Calculated properties

HSE06 ΔSCF on r2SCAN+rVV10 geometries predicts that a surface Si atom (bonded to H and 3 Si; 0.2 Å below the adsorbate-free surface's top heavy atom) beside reacted SiH4 (split into SiH3 (on Si) and H (on Si)) on clean Si(100)-p(2×2) with buckled dimers (coverage 0.85 × 10¹⁴ cm⁻²) (remark: its lab check passed, but had no case like this; other products may be lower) has a Si 2p3/2 binding energy (referenced to the vacuum level of the adsorbate-free surface, calibrated to one measured line) of 104.19 eV and a Si 2p3/2 CLS relative to the substrate component of -0.10 eV.
HSE06 ΔSCF on r2SCAN+rVV10 geometries gives a Si atom (in F3Si; bonded to 3 F, and to C of the surface) of reacted SiF4 (split into CH3F3Si (with CH3 from the slab, with no bond to the surface) and F (on Si)) on α-cristobalite SiO<sub>2</sub>(101) surface with 2.4 OSi(CH3)3 and 2.4 OH groups per nm² (coverage 0.61 × 10¹⁴ cm⁻²) (remark: its lab check passed, but had no case like this; one of several forms of this termination; other products may be lower) a Si 2p3/2 binding energy (referenced to the vacuum level of the adsorbate-free surface, calibrated to one measured line) of 108.84 eV and a Si 2p3/2 CLS relative to the substrate component of 0.97 eV.